Simulation summary

crystal; case; theory; remark; smallest-magnitude principal value of the ⁴⁷Ti hyperfine tensor [MHz]; intermediate-magnitude principal value of the ⁴⁷Ti hyperfine tensor [MHz]; largest-magnitude principal value of the ⁴⁷Ti hyperfine tensor [MHz]; a_iso^core(⁴⁷Ti) [MHz]
rutile (titanium dioxide); H interstitial (Hᵢ), charge 0, spin 1/2, about C1 symmetry, nucleus: Ti with 6 O at 1.88 to 2.02 Å, 2.83 Å from the atom with the most spin; hybrid DFT (HSE06); "hardly checked against measurements for such a metal; much of the isotropic part may be the PAW potential's error; the orbital term is left out, and may be large"; -0.09; 2.91; 5.89; 6.62